With PBEsol+DMFT, we obtain for MnFe2Al3 [Cmmm] a largest local d moment surviving at long times in the paramagnet of 2.447 μB and a maximum instantaneous local moment of a d shell of 2.830 μB.